Compound, Space group, Theory, Result
NbAl₂RbO₆, P-31m, HSE, theoretical least direct gap 4.81 eV
LuRb₃Br₆, R3, r²SCAN0, formation energy -2.14 eV per atom